Computed values

mBJ run on Li2CdSnS4 [#31], Cl-on-S substitution (site 2 of 3), 1 in 16 finished: net spin moment of the cell = 1 μB, largest spin moment on one atom = 0.310 μB
r²SCAN run on epsilon-InSe [P-6m2], Bi substituting for Se (site 1 of 2), 6.25% Bi (remark: doubtful) finished: net spin moment of the cell = 0.333 μB, largest spin moment on one atom = 0.033 μB
LDA run on 2H-WSSe, neutral antisite S on the W sublattice, 24-atom cell (remark: doubtful: the moment doesn't fit the electron count, so bands are partly filled on this k-mesh) finished: net spin moment of the cell = 0.562 μB, largest spin moment on one atom = 0.127 μB
PBE+D3(BJ) run on In2Ga2Se3Te [#156], Si-on-Ga substitution (site 2 of 2), 1 in 8 (remark: doubtful) finished: net spin moment of the cell = 0.097 μB, largest spin moment on one atom = 0.009 μB